Simulation summary

r2SCAN run on tantalum atom in place of aluminum at the Σ5 [001](210) symmetric tilt grain boundary in L12 Al₃Sc, most stable site, one solute atom per 1.12 nm² finished: shortest Ta-Al distance from the solute = 2.71 Å, shortest Ta-Sc distance from the solute = 2.96 Å, Voronoi volume of the Ta solute = 16.6 Å³